DFT results

Sc$_{2}$Mo$_{4}$Al$_{3}$C$_{3}$ (scandium molybdenum aluminum carbide) in Cmcm by DFT (PBE) -> lattice parameter along the a axis 9.394 Å, length of lattice vector b 5.385 Å, length of lattice vector c 13.55 Å, crystallographic density D$_{x}$ 5.724 g/cm3, mean NN distance 2.269 Å, shortest Al nearest-neighbour distance 2.697 Å
Sr$_{3}$SiSe in P3m1 by DFT (PBE) -> lattice parameter along the a axis 4.969 Å, length of lattice vector c 8.269 Å, crystallographic density D$_{x}$ 3.474 g/cm3, mean NN distance 3.119 Å